Calculated properties

Formula; Space group; Case; Method; Remark; Surface energy γ [J/m^2]
delafossite silver aluminate (10-10); No. 166; 5.0 Å film; r²SCAN+rVV10; doubtful: it includes the strain energy of another functional's geometry; 1.9
Ca2Zn3Ge (110); No. 26; 7.6 Å film; HSE06; doubtful: it includes the strain energy of another functional's geometry; 1.1
Zr2Ag3; P4/nmm; (100) surface, 7.0 Å film; WC; doubtful: it includes the strain energy of another functional's geometry; 1.8
Tl2ZnSiTe4; I-42m; (100) surface, 16.7 Å film; PET-OMat-S (machine-learned potential); -; 0.1
tetragonal pentavanadium trisilicide (101); -; 4.2 Å film; PET-OMAD-S (machine-learned potential); -; 2.5
Ta2Co3Sn (10-10); No. 194; 4.3 Å film; PET-OMat-S (machine-learned potential); -; 2.6
Rh5Ni (110); No. 123; 7.5 Å film; r²SCAN; -; 2.7
IrBiSe (001); No. 198; 6.3 Å film; PBEsol; -; 1.0
V2O3; C2/m; (100) surface, 9.9 Å film; PBEsol; -; 1.1
Au3Ge2; P-1; (100) surface, 14.7 Å film; BEEF-vdW; doubtful: it includes the strain energy of another functional's geometry; 0.5
Hf5CoZn4; P4/mmm; (110) surface, 9.1 Å film; PBEsol; -; 2.0
TiAgAl2 (100); No. 119; 9.7 Å film; EAM (force field); -; 1.1
Mg2CdHgSe4 (11-20); No. 156; 4.3 Å film; r²SCAN+SOC; doubtful: it includes the strain energy of another functional's geometry; 0.3
InSbSe3 (100); No. 62; 10.1 Å film; PBEsol; -; 0.3
Sc4ZrRu5; P4/mmm; (101) surface, 12.5 Å film; HSE06; doubtful: it includes the strain energy of another functional's geometry; 2.4
Mg7Pd2Ag; P3m1; (11-20) surface, 9.2 Å film; PBEsol; -; 0.7
Cd5SeTe4 (100); No. 44; 9.1 Å film; r²SCAN; -; 0.3
MgZnSe2 (100); No. 31; 10.2 Å film; LDA; doubtful: it includes the strain energy of another functional's geometry; 0.5
YPtAg (010); No. 63; 19.0 Å film; LDA (VWN); doubtful: it includes the strain energy of another functional's geometry; 1.6
AlAs (aluminum arsenide); -; (110)-oriented surface, 12.1 Å film; PBEsol; -; 0.8
LaRhPdP2 (100); No. 129; 6.3 Å film; r²SCAN+SOC; -; 1.3
YZn2Ga2 (100); No. 139; 10.1 Å film; r²SCAN+D3(BJ)-ATM; doubtful: the cells may differ in a second way, such as a distortion that only some of them made, so their differences needn't come from the stated change; 1.3
In2Al2N3P; P3m1; (11-20) surface, 5.1 Å film; HSE06; doubtful: it includes the strain energy of another functional's geometry; 0.7
Au3Zn (11-20); No. 187; 4.4 Å film; LDA; doubtful: it includes the strain energy of another functional's geometry; 1.7
AgSn5 (010); No. 65; 14.7 Å film; LDA; doubtful: it includes the strain energy of another functional's geometry; 0.5
SrZn (001); No. 62; 15.5 Å film; r²SCAN+D3(BJ)-ATM; -; 0.6
CoAuSn4 (101); No. 123; 3.7 Å film; r²SCAN; -; 0.6
V4Ni2P3 (010); No. 38; 5.2 Å film; MACE-MPA-0 (machine-learned potential); -; 1.9
ZrCoSi (001); No. 62; 14.1 Å film; HSE06; doubtful: it includes the strain energy of another functional's geometry; 2.8
NbN (niobium nitride); No. 109; (110)-oriented surface, 7.1 Å film; LAK; doubtful: it includes the strain energy of another functional's geometry; 2.6
ScAuZnIn (110); No. 216; 11.7 Å film; optB88-vdW; doubtful: it includes the strain energy of another functional's geometry; 1.0
Co5GeSi4; P4/m; (110) surface, 13.6 Å film; PET-OMat-S (machine-learned potential); -; 1.0